Computed values

DFT-r2SCAN run on PbY2O4 (Fd-3m) finished: energy separation between the two highest valence bands = 0.00 eV
DFT-r2SCAN run on half-Heusler InLiSi finished: energy separation between the two highest valence bands = 0.00 eV